Relaxed structures from a DFT study of these cases:
- an O vacancy with added NH near the interface of SiO2 on the polar faces of 4H-SiC (model 3)
- an O vacancy near the interface of SiO2 on the polar faces of 4H-SiC (model 3)

They can include metastable forms and reference structures, such as a clean host or a free molecule. Learned potentials proposed many of the starting structures, and made any amorphous part.

A periodic cell (C91H9NO61Si119, charge +1, net moment 1 μB), relaxed in HSE06:
281
Lattice="11.0972 0 0 -0.4268 11.089 0 -0.2774 0.1456 26.3739" pbc="T T T"
C 4.113 4.497 0.619
C 3.271 7.485 0.597
C 8.028 0.792 0.68
C 5.023 1.528 0.711
C 10.124 3.017 0.738
C 7.125 3.765 0.69
C 5.503 9.649 0.687
C 0.034 0.058 0.756
C 1.952 2.185 0.756
C 1.149 5.224 0.755
C 9.291 5.971 0.799
C 6.307 6.712 0.771
C 0.329 8.175 0.8
C 8.508 8.982 0.82
C 2.407 10.415 0.839
Si 3.708 2.754 1.244
Si 9.767 1.267 1.279
Si 6.732 2.029 1.316
Si 0.722 3.501 1.344
Si 8.842 4.246 1.325
Si 5.841 4.984 1.311
Si 2.86 5.743 1.273
Si 5.007 7.943 1.306
Si 4.182 10.887 1.286
Si -0.11 6.459 1.373
Si 8.024 7.207 1.352
Si 2.026 8.661 1.376
Si 10.225 9.449 1.41
Si 7.172 10.185 1.369
Si 1.621 0.547 1.627
C 9.726 1.279 3.205
C 6.723 2.024 3.206
C 3.717 2.764 3.172
C 0.743 3.502 3.237
C 8.85 4.239 3.222
C 5.854 4.983 3.202
C 2.88 5.733 3.186
C 8.013 7.218 3.238
C 5.005 7.943 3.204
C 7.163 10.164 3.244
C 4.164 10.89 3.203
C -0.101 6.461 3.259
C 2.037 8.668 3.265
C 10.174 9.429 3.289
C 1.611 0.547 3.418
Si 6.297 0.3 3.843
Si 8.435 2.511 3.835
Si 5.432 3.258 3.818
Si 2.454 4.004 3.829
Si 7.572 5.477 3.836
Si 4.579 6.217 3.831
Si 6.719 8.434 3.845
Si 3.341 1.051 3.885
Si 0.307 1.796 3.905
Si 10.56 4.738 3.86
Si 1.607 6.946 3.871
Si 9.723 7.699 3.878
Si 3.739 9.171 3.858
Si 0.766 9.889 3.942
Si 8.877 10.656 3.869
C 6.298 0.297 5.738
C 8.434 2.514 5.737
C 5.439 3.258 5.721
C 2.458 4.003 5.737
C 7.575 5.476 5.737
C 4.584 6.217 5.732
C 6.72 8.428 5.742
C 3.328 1.049 5.773
C 0.318 1.792 5.788
C 10.569 4.742 5.759
C 1.61 6.952 5.767
C 9.719 7.698 5.772
C 3.738 9.175 5.756
C 0.762 9.905 5.816
C 8.868 10.652 5.764
Si 6.72 2.025 6.34
Si 5.863 4.984 6.341
Si 1.61 0.558 6.396
Si 9.712 1.289 6.377
Si 3.738 2.778 6.364
Si 0.754 3.516 6.383
Si 8.861 4.244 6.351
Si 2.885 5.721 6.372
Si -0.097 6.466 6.383
Si 8.007 7.201 6.359
Si 5.012 7.937 6.361
Si 2.04 8.672 6.402
Si 10.146 9.42 6.399
Si 7.153 10.152 6.354
Si 4.169 10.896 6.373
C 6.717 2.022 8.229
C 8.869 4.248 8.242
C 5.863 4.985 8.236
C 7.153 10.144 8.241
C 1.606 0.561 8.294
C 9.717 1.287 8.258
C 3.731 2.778 8.253
C 0.757 3.516 8.281
C 2.882 5.723 8.271
C -0.09 6.475 8.28
C 8.015 7.204 8.253
C 5.008 7.933 8.254
C 2.033 8.677 8.295
C 10.151 9.426 8.291
C 4.16 10.892 8.257
Si 8.007 0.783 8.84
Si 7.154 3.753 8.826
Si 6.303 6.711 8.85
Si 10.992 0.064 8.917
Si 4.998 1.536 8.856
Si 2.038 2.288 8.915
Si 10.143 3.008 8.876
Si 4.156 4.492 8.884
Si 1.179 5.24 8.911
Si 9.304 5.974 8.871
Si 3.304 7.442 8.91
Si 0.329 8.197 8.934
Si 8.447 8.931 8.881
Si 5.442 9.659 8.866
Si 2.455 10.406 8.904
C 8.001 0.769 10.709
C 4.984 1.532 10.738
C 7.158 3.749 10.704
C 6.316 6.712 10.739
C -0.112 0.077 10.83
C 2.041 2.3 10.831
C 10.14 2.999 10.776
C 4.153 4.495 10.797
C 1.175 5.243 10.819
C 9.319 5.976 10.773
C 3.294 7.437 10.819
C 8.466 8.938 10.787
C 5.44 9.648 10.754
C 2.448 10.413 10.8
C 0.333 8.209 10.861
Si 6.713 2.001 11.252
Si 8.868 4.238 11.314
Si 5.879 4.978 11.299
Si 8.036 7.212 11.325
Si 1.605 0.57 11.429
Si 9.656 1.286 11.415
Si 0.737 3.521 11.422
Si 5.014 7.921 11.369
Si 7.15 10.145 11.352
Si 4.165 10.89 11.372
Si 3.762 2.775 11.461
Si 2.871 5.713 11.467
Si -0.079 6.48 11.47
Si 2.048 8.706 11.475
Si 10.159 9.452 11.49
C 6.703 1.961 13.05
C 8.858 4.259 13.217
C 5.903 4.979 13.188
C 5.024 7.875 13.243
C 7.144 10.11 13.226
C 1.61 0.606 13.316
C 9.593 1.303 13.33
C 0.701 3.537 13.315
C 8.059 7.219 13.252
C 4.184 10.88 13.255
C 3.809 2.79 13.434
C 2.873 5.686 13.411
C -0.056 6.492 13.411
C 2.082 8.74 13.402
C 10.169 9.483 13.449
Si 7.595 5.502 13.498
Si 6.319 0.302 13.751
Si 6.72 8.384 13.802
Si 3.366 1.029 13.91
Si 0.226 1.792 13.852
Si 8.233 2.594 13.883
Si 5.66 3.237 13.89
Si 10.515 4.768 13.942
Si 4.622 6.148 13.877
Si 3.853 9.164 13.948
Si 2.41 3.932 14.034
Si 1.681 7.023 14.033
Si 9.745 7.727 13.987
Si 8.778 10.66 13.973
Si 0.817 10.013 14.053
C 7.017 3.232 15.291
O 6.457 0.433 15.37
O 6.704 8.181 15.417
O 3.437 0.844 15.53
N -0.021 2.025 15.518
O 4.811 5.881 15.473
H 9.618 7.677 15.46
O 10.157 4.767 15.556
O 1.931 7.293 15.64
O 4.254 9.132 15.567
O 8.476 10.627 15.605
O 2.142 3.704 15.668
O 1.001 10.284 15.696
H 7.266 4.196 15.751
H 6.818 2.552 16.107
Si 7.13 11.011 16.445
Si 5.556 8.678 16.461
Si 2.402 0.189 16.587
Si 1.097 2.765 16.555
Si 10.54 4.966 17.123
Si 4.641 5.992 17.073
Si 1.868 6.845 17.202
O 1.71 1.48 17.302
O 0.447 6.175 17.27
O 6.342 9.845 17.26
O 7.904 1.101 17.465
O 3.099 5.848 17.485
O 5.174 7.477 17.464
O 0.256 3.655 17.61
O 5.445 4.807 17.782
O 2.702 10.551 17.812
O 9.347 5.471 18.088
O 1.865 7.866 18.45
Si 7.594 1.611 18.95
O 7.02 3.12 18.934
Si 5.732 4.062 19.189
O 10.531 7.657 19.437
Si 2.582 10.539 19.434
Si 9.637 6.291 19.491
O 6.517 0.648 19.686
O 4.479 3.158 19.657
Si 0.926 8.231 19.74
O 8.989 1.567 19.764
O 1.159 9.842 19.841
O 3.832 9.621 19.921
O 8.188 6.726 20.02
O 3.061 0.945 20.063
O 6.046 5.191 20.293
O 10.431 5.213 20.411
O 5.854 7.838 20.495
Si 3.849 2.169 20.785
Si 6.779 6.545 20.778
Si 4.774 8.918 21.036
O 1.367 7.639 21.187
Si 6.279 0.575 21.301
Si 9.056 1.663 21.372
O 5.024 1.508 21.681
O 5.596 10.131 21.745
O 2.934 3.045 21.777
O 9.428 3.163 21.78
Si 10.357 4.472 21.843
O 10.122 0.64 22.005
O 7.604 1.224 21.965
O 3.815 8.121 22.048
O 2.775 5.693 22.103
Si 2.471 7.272 22.313
O 7.106 6.362 22.353
O 0.694 4.114 22.457
Si 2.292 4.245 22.64
O 9.621 5.493 22.83
O 8.762 9.63 23.276
Si 8.234 5.984 23.438
Si 9.505 11.058 23.455
O 2.029 7.593 23.873
O -0.124 11.047 24.125
O 2.694 4.192 24.223
O 8.662 7.273 24.289
Si 8.07 8.738 24.432
O 9.021 0.819 24.472
O 7.709 4.942 24.523
O 6.465 8.634 24.541
O 5.252 4.091 24.634
O 7.16 2.44 24.676
O 3.971 9.102 24.7
O 5.951 11.114 24.686
O 4.082 6.394 24.776
Si 3.906 4.814 25.123
Si 3.179 7.725 25.061
Si 7.59 0.996 25.199
Si 6.738 3.873 25.212
Si 5.389 9.679 25.205
Si 0.822 0.403 25.575
O 1.363 1.972 25.731
O 8.558 9.408 25.811
O 1.741 10.56 25.807
H 4.752 1.658 25.986
H 9.882 3.186 26.015
H 0.819 5.362 26.031
H 9.045 6.137 26.084
H 6.049 6.858 26.051
H 0.051 8.331 26.077

A periodic cell (C91H9NO61Si119), relaxed in HSE06:
281
Lattice="11.0972 0 0 -0.4268 11.089 0 -0.2774 0.1456 26.3739" pbc="T T T"
C 4.114 4.495 0.614
C 3.271 7.484 0.594
C 8.029 0.789 0.68
C 5.024 1.526 0.709
C 10.125 3.013 0.738
C 7.128 3.764 0.686
C 5.505 9.646 0.687
C 0.034 0.055 0.755
C 1.952 2.182 0.755
C 1.149 5.221 0.753
C 9.291 5.968 0.798
C 6.308 6.71 0.769
C 0.33 8.172 0.799
C 8.509 8.981 0.82
C 2.407 10.412 0.837
Si 3.709 2.751 1.245
Si 9.768 1.264 1.284
Si 6.732 2.027 1.317
Si 0.722 3.497 1.346
Si 8.843 4.243 1.328
Si 5.842 4.982 1.311
Si 2.86 5.74 1.273
Si 5.007 7.941 1.308
Si 4.182 10.884 1.289
Si -0.11 6.456 1.375
Si 8.025 7.205 1.354
Si 2.025 8.659 1.379
Si 10.226 9.446 1.414
Si 7.173 10.183 1.373
Si 1.622 0.544 1.628
C 9.726 1.274 3.205
C 6.724 2.02 3.204
C 3.718 2.76 3.169
C 0.743 3.497 3.235
C 8.85 4.235 3.22
C 5.854 4.979 3.198
C 2.881 5.729 3.182
C 8.012 7.215 3.236
C 5.005 7.94 3.202
C 7.163 10.161 3.244
C 4.165 10.886 3.201
C -0.102 6.458 3.256
C 2.037 8.665 3.264
C 10.174 9.425 3.288
C 1.611 0.542 3.417
Si 6.297 0.296 3.849
Si 8.436 2.507 3.839
Si 5.432 3.254 3.821
Si 2.455 4 3.831
Si 7.572 5.473 3.84
Si 4.579 6.214 3.834
Si 3.341 1.046 3.888
Si 0.307 1.792 3.909
Si 10.561 4.735 3.863
Si 1.607 6.942 3.873
Si 9.722 7.694 3.882
Si 6.719 8.43 3.851
Si 3.739 9.167 3.863
Si 0.765 9.884 3.948
Si 8.876 10.651 3.875
C 6.299 0.291 5.74
C 8.435 2.509 5.735
C 5.439 3.253 5.718
C 2.46 3.998 5.732
C 7.575 5.473 5.734
C 4.584 6.214 5.729
C 6.718 8.424 5.742
C 3.327 1.043 5.771
C 0.318 1.785 5.786
C 10.57 4.737 5.755
C 1.609 6.948 5.764
C 9.717 7.692 5.77
C 3.737 9.17 5.756
C 0.759 9.898 5.819
C 8.867 10.644 5.765
Si 6.721 2.019 6.347
Si 5.863 4.981 6.347
Si 1.609 0.551 6.403
Si 9.711 1.282 6.382
Si 3.739 2.771 6.367
Si 0.756 3.512 6.384
Si 8.861 4.24 6.356
Si 2.885 5.718 6.375
Si -0.098 6.462 6.388
Si 8.006 7.197 6.367
Si 5.011 7.933 6.37
Si 2.039 8.666 6.41
Si 10.141 9.412 6.412
Si 7.154 10.145 6.368
Si 4.17 10.891 6.381
C 6.719 2.015 8.227
C 3.731 2.769 8.246
C 8.871 4.245 8.235
C 5.861 4.981 8.232
C 8.013 7.199 8.249
C 1.604 0.551 8.294
C 9.715 1.276 8.255
C 0.76 3.51 8.271
C 2.881 5.721 8.264
C -0.091 6.471 8.277
C 5.008 7.929 8.257
C 2.034 8.671 8.296
C 10.144 9.415 8.3
C 7.155 10.134 8.253
C 4.161 10.888 8.26
Si 7.155 3.749 8.83
Si 10.988 0.053 8.925
Si 8.005 0.777 8.853
Si 5.001 1.533 8.865
Si 2.039 2.28 8.916
Si 10.145 3 8.87
Si 4.151 4.486 8.883
Si 1.178 5.235 8.912
Si 9.299 5.975 8.879
Si 6.307 6.708 8.863
Si 3.304 7.435 8.919
Si 0.328 8.191 8.944
Si 8.442 8.911 8.917
Si 5.443 9.653 8.879
Si 2.456 10.399 8.912
C 7.997 0.763 10.72
C 4.99 1.532 10.745
C 10.147 2.987 10.747
C 7.161 3.751 10.692
C 6.316 6.712 10.739
C 10.981 0.06 10.831
C 2.042 2.287 10.821
C 4.143 4.487 10.774
C 1.173 5.238 10.81
C 9.318 5.98 10.763
C 3.295 7.431 10.827
C 8.453 8.9 10.829
C 5.438 9.645 10.762
C 2.452 10.405 10.803
C 0.335 8.205 10.863
Si 6.719 2.017 11.268
Si 8.881 4.242 11.304
Si 5.872 4.982 11.295
Si 1.603 0.558 11.431
Si 9.661 1.286 11.409
Si 0.735 3.512 11.41
Si 8.022 7.154 11.43
Si 5.02 7.914 11.382
Si 7.15 10.133 11.375
Si 4.168 10.89 11.381
Si 3.759 2.777 11.46
Si 2.869 5.7 11.469
Si -0.087 6.474 11.466
Si 2.048 8.699 11.486
Si 10.149 9.435 11.507
C 6.713 1.996 13.076
C 8.911 4.253 13.126
C 5.855 4.988 13.109
C 1.603 0.596 13.309
C 9.596 1.292 13.317
C 0.707 3.518 13.29
C 5.025 7.879 13.255
C 7.132 10.104 13.25
C 4.187 10.887 13.264
C 3.795 2.785 13.433
C 2.862 5.679 13.423
C -0.06 6.488 13.389
C 8.027 7.104 13.353
C 2.081 8.733 13.418
C 10.155 9.462 13.469
Si 6.32 0.335 13.757
Si 0.218 1.797 13.84
Si 8.282 2.651 13.838
Si 6.738 8.345 13.829
Si 3.355 1.03 13.904
Si 5.647 3.301 13.87
Si 10.513 4.756 13.901
Si 7.536 5.26 13.866
Si 4.629 6.137 13.851
Si 2.388 3.915 14.023
Si 1.658 7.008 14.028
Si 9.713 7.684 14.006
Si 3.857 9.166 13.95
Si 8.77 10.659 13.962
Si 0.809 10.007 14.062
C 7.159 3.724 15.085
O 6.451 0.555 15.373
O 3.424 0.859 15.527
N -0.019 1.912 15.508
O 10.2 4.835 15.532
O 4.844 5.931 15.463
H 9.688 7.664 15.489
O 6.712 8.247 15.454
O 4.24 9.152 15.578
O 8.473 10.714 15.612
O 2.06 3.643 15.652
O 1.829 7.243 15.656
O 1.01 10.279 15.711
H 10.459 1.244 15.948
H 7.162 3.719 16.169
Si 7.108 11.098 16.433
Si 5.554 8.737 16.472
Si 2.403 0.203 16.591
Si 1.039 2.699 16.553
Si 10.529 4.932 17.11
Si 4.693 6.042 17.056
Si 1.875 6.809 17.214
O 6.312 9.939 17.256
O 1.745 1.489 17.358
O 0.538 6.015 17.437
O 7.924 1.183 17.454
O 3.157 5.879 17.477
O 5.203 7.527 17.482
O 0.117 3.543 17.588
O 5.491 4.857 17.785
O 2.723 10.552 17.805
O 9.335 5.501 18.052
O 1.862 7.877 18.429
Si 7.608 1.659 18.945
O 7.041 3.169 18.971
Si 5.739 4.103 19.188
O 10.532 7.672 19.432
Si 2.594 10.549 19.419
Si 9.642 6.3 19.457
O 4.486 3.184 19.636
O 6.534 0.683 19.675
Si 0.934 8.239 19.722
O 9.003 1.59 19.764
O 1.172 9.85 19.837
O 3.843 9.633 19.916
O 8.195 6.729 20.01
O 3.079 0.953 20.06
O 6.029 5.221 20.312
O 10.423 5.216 20.386
O 5.878 7.869 20.505
Si 3.86 2.191 20.762
Si 6.79 6.566 20.776
Si 4.785 8.943 21.032
O 1.38 7.645 21.172
Si 6.289 0.606 21.287
Si 9.067 1.678 21.371
O 5.038 1.545 21.666
O 5.6 10.164 21.737
O 2.941 3.063 21.756
O 9.451 3.171 21.791
Si 10.367 4.492 21.825
O 10.123 0.642 22.005
O 7.613 1.246 21.962
O 3.826 8.144 22.046
O 2.801 5.711 22.095
Si 2.484 7.289 22.3
O 0.709 4.146 22.436
O 7.122 6.381 22.353
Si 2.307 4.264 22.623
O 9.635 5.512 22.817
O 8.763 9.629 23.276
Si 8.246 5.989 23.433
Si 9.503 11.058 23.453
O 2.035 7.602 23.862
O -0.126 11.047 24.125
O 2.705 4.197 24.207
O 8.666 7.273 24.298
Si 8.07 8.737 24.434
O 9.019 0.82 24.469
O 7.725 4.931 24.507
O 6.465 8.633 24.537
O 5.262 4.104 24.628
O 7.155 2.436 24.676
O 3.973 9.104 24.699
O 5.953 11.111 24.686
O 4.082 6.398 24.773
Si 3.91 4.817 25.119
Si 3.179 7.727 25.059
Si 7.59 0.994 25.202
Si 6.746 3.875 25.209
Si 5.391 9.677 25.207
Si 0.821 0.401 25.577
O 1.363 1.97 25.729
O 8.553 9.412 25.811
O 1.741 10.558 25.804
H 4.754 1.654 25.985
H 9.882 3.181 26.015
H 0.818 5.358 26.029
H 6.049 6.857 26.048
H 9.045 6.132 26.084
H 0.051 8.329 26.076

A periodic cell (C91H9NO61Si119, charge -1, net moment 1 μB), relaxed in HSE06:
281
Lattice="11.0972 0 0 -0.4268 11.089 0 -0.2774 0.1456 26.3739" pbc="T T T"
C 4.109 4.496 0.605
C 3.267 7.486 0.584
C 8.025 0.792 0.675
C 5.02 1.526 0.703
C 1.948 2.183 0.749
C 10.121 3.014 0.732
C 7.124 3.767 0.676
C 1.145 5.221 0.746
C 5.502 9.648 0.681
C 0.031 0.055 0.751
C 9.287 5.969 0.791
C 6.303 6.711 0.762
C 0.326 8.173 0.792
C 8.505 8.982 0.814
C 2.404 10.413 0.833
Si 3.704 2.752 1.24
Si 9.764 1.266 1.281
Si 6.728 2.029 1.312
Si 0.718 3.498 1.342
Si 8.838 4.244 1.323
Si 5.837 4.983 1.305
Si 2.856 5.742 1.266
Si 8.02 7.206 1.349
Si 5.003 7.942 1.303
Si 4.179 10.885 1.286
Si -0.114 6.457 1.369
Si 2.022 8.659 1.373
Si 10.222 9.446 1.41
Si 7.169 10.184 1.37
Si 1.618 0.544 1.624
C 9.72 1.274 3.198
C 6.718 2.021 3.197
C 3.713 2.759 3.162
C 0.738 3.497 3.229
C 8.844 4.236 3.212
C 5.848 4.979 3.191
C 2.876 5.729 3.174
C -0.107 6.458 3.248
C 8.007 7.215 3.229
C 5 7.94 3.196
C 7.158 10.161 3.238
C 4.16 10.886 3.197
C 2.033 8.664 3.256
C 10.168 9.424 3.281
C 1.606 0.541 3.411
Si 6.293 0.296 3.848
Si 8.43 2.508 3.836
Si 5.427 3.254 3.819
Si 2.451 4 3.827
Si 7.566 5.473 3.837
Si 4.575 6.213 3.832
Si 6.714 8.43 3.849
Si 3.337 1.046 3.886
Si 0.301 1.79 3.905
Si 10.554 4.735 3.858
Si 1.602 6.941 3.869
Si 9.716 7.694 3.879
Si 3.735 9.166 3.862
Si 0.759 9.881 3.943
Si 8.871 10.65 3.872
C 6.294 0.291 5.736
C 8.428 2.509 5.728
C 5.434 3.253 5.713
C 2.455 3.996 5.724
C 10.56 4.737 5.744
C 7.567 5.472 5.727
C 4.58 6.212 5.724
C 6.712 8.424 5.738
C 3.322 1.041 5.766
C 0.31 1.782 5.777
C 1.604 6.945 5.756
C 9.709 7.69 5.763
C 3.733 9.168 5.752
C 0.752 9.892 5.808
C 8.86 10.642 5.757
Si 6.715 2.02 6.349
Si 1.601 0.544 6.395
Si 9.702 1.279 6.38
Si 3.735 2.77 6.369
Si 0.747 3.511 6.374
Si 8.852 4.24 6.355
Si 5.858 4.979 6.351
Si 2.881 5.715 6.374
Si -0.104 6.46 6.384
Si 7.997 7.196 6.369
Si 5.007 7.93 6.374
Si 2.034 8.663 6.407
Si 10.134 9.408 6.409
Si 7.148 10.145 6.372
Si 4.165 10.89 6.383
C 9.701 1.272 8.247
C 6.712 2.017 8.224
C 3.726 2.766 8.245
C 0.75 3.511 8.248
C 8.86 4.244 8.23
C 5.857 4.977 8.232
C 8.002 7.196 8.248
C 1.593 0.54 8.274
C 2.879 5.717 8.257
C -0.096 6.471 8.265
C 5.005 7.923 8.258
C 2.03 8.667 8.287
C 10.134 9.41 8.29
C 7.148 10.135 8.252
C 4.157 10.885 8.257
Si 7.147 3.746 8.845
Si 10.976 0.049 8.919
Si 7.991 0.78 8.866
Si 5.002 1.53 8.874
Si 2.018 2.271 8.89
Si 10.137 2.997 8.861
Si 4.15 4.485 8.892
Si 1.175 5.233 8.903
Si 9.294 5.976 8.875
Si 6.3 6.697 8.88
Si 3.299 7.431 8.923
Si 0.323 8.192 8.94
Si 8.434 8.909 8.921
Si 5.437 9.648 8.885
Si 2.45 10.396 8.91
C 7.975 0.77 10.731
C 10.138 2.984 10.722
C 7.161 3.749 10.709
C 9.318 5.984 10.748
C 4.992 1.53 10.753
C 2.006 2.27 10.765
C 4.145 4.481 10.781
C 1.173 5.236 10.789
C 6.309 6.691 10.759
C 3.291 7.426 10.824
C 0.332 8.21 10.849
C 8.443 8.897 10.827
C 5.434 9.637 10.761
C 2.447 10.402 10.793
C 10.535 11.143 10.812
Si 6.713 2.031 11.331
Si 8.893 4.244 11.296
Si 1.58 0.55 11.42
Si 9.65 1.287 11.41
Si 3.704 2.755 11.404
Si 0.725 3.504 11.391
Si 5.876 4.957 11.355
Si -0.083 6.478 11.448
Si 8.02 7.147 11.436
Si 5.016 7.907 11.391
Si 7.142 10.135 11.387
Si 4.164 10.883 11.385
Si 2.866 5.693 11.473
Si 2.045 8.696 11.489
Si 10.14 9.435 11.508
C 8.948 4.265 13.101
C 6.701 2.042 13.171
C 0.696 3.515 13.242
C 5.872 4.931 13.203
C 1.569 0.571 13.28
C 9.577 1.296 13.288
C 3.661 2.737 13.293
C 5.028 7.869 13.258
C 7.128 10.108 13.254
C 4.185 10.882 13.261
C 2.869 5.666 13.42
C -0.048 6.501 13.351
C 8.028 7.092 13.353
C 2.083 8.724 13.421
C 10.145 9.46 13.459
Si 6.315 0.337 13.786
Si 5.389 3.219 13.808
Si 6.743 8.345 13.832
Si 3.3 1.004 13.861
Si 0.19 1.798 13.895
Si 8.341 2.679 13.873
Si 10.561 4.765 13.877
Si 7.594 5.237 13.901
Si 4.632 6.128 13.874
Si 2.343 3.894 14.009
Si 1.661 6.996 14.024
Si 9.72 7.683 13.992
Si 3.858 9.16 13.957
Si 8.777 10.678 13.979
Si 0.796 10.005 14.061
C 7.712 3.867 15.315
O 6.434 0.521 15.402
O 3.406 0.864 15.482
N -0.075 1.858 15.495
O 10.396 4.963 15.515
O 4.842 5.983 15.484
H 9.706 7.656 15.472
O 6.718 8.24 15.456
O 2.07 3.647 15.631
O 4.249 9.134 15.586
O 8.446 10.649 15.608
O 1.8 7.192 15.664
O 1.04 10.244 15.7
H 6.807 3.601 15.861
H 8.482 4.055 16.049
Si 7.122 11.083 16.44
Si 0.962 2.639 16.47
Si 5.571 8.738 16.481
Si 2.381 0.23 16.564
Si 10.621 4.948 17.113
Si 4.724 6.06 17.075
Si 1.906 6.819 17.234
O 1.762 1.512 17.34
O 6.328 9.929 17.279
O 7.91 1.188 17.447
O 3.199 5.917 17.524
O 5.247 7.536 17.512
O 0.125 3.534 17.564
O 0.615 5.999 17.587
O 5.53 4.86 17.771
O 2.734 10.582 17.778
O 9.381 5.538 18.007
O 1.889 7.939 18.408
Si 7.625 1.667 18.932
O 7.077 3.184 18.997
Si 5.773 4.118 19.178
Si 9.667 6.334 19.413
O 10.548 7.714 19.424
Si 2.61 10.581 19.384
O 4.517 3.21 19.637
O 6.542 0.704 19.676
Si 0.954 8.278 19.698
O 9.017 1.577 19.757
O 1.193 9.886 19.836
O 3.859 9.662 19.898
O 3.106 0.976 20.05
O 8.212 6.759 19.964
O 6.048 5.252 20.295
O 10.418 5.253 20.377
O 5.9 7.902 20.497
Si 3.882 2.213 20.748
Si 6.816 6.597 20.742
Si 4.798 8.971 21.012
O 1.398 7.668 21.15
Si 6.3 0.629 21.283
Si 9.079 1.686 21.357
O 5.053 1.572 21.671
O 2.958 3.082 21.745
O 5.605 10.188 21.736
O 9.469 3.182 21.768
Si 10.374 4.51 21.8
O 10.132 0.654 22.007
O 7.628 1.26 21.963
O 3.842 8.165 22.029
O 2.82 5.731 22.083
O 7.155 6.409 22.322
Si 2.499 7.31 22.275
O 0.721 4.169 22.407
Si 2.317 4.284 22.601
O 9.647 5.504 22.827
O 8.76 9.636 23.271
Si 8.254 5.997 23.417
Si 9.502 11.065 23.448
O 2.047 7.613 23.843
O -0.129 11.043 24.123
O 2.699 4.213 24.192
O 8.671 7.277 24.293
Si 8.072 8.74 24.427
O 9.022 0.823 24.471
O 7.704 4.947 24.487
O 6.466 8.636 24.534
O 5.253 4.096 24.623
O 7.162 2.443 24.671
O 3.975 9.11 24.694
O 5.954 11.116 24.683
O 4.088 6.402 24.769
Si 3.18 7.731 25.047
Si 3.905 4.82 25.11
Si 7.591 1 25.198
Si 6.741 3.881 25.198
Si 5.393 9.681 25.203
Si 0.817 0.401 25.573
O 1.358 1.971 25.723
O 8.553 9.414 25.805
O 1.739 10.56 25.8
H 4.749 1.654 25.979
H 9.878 3.181 26.009
H 0.813 5.358 26.022
H 6.045 6.858 26.043
H 9.039 6.134 26.076
H 0.047 8.331 26.07
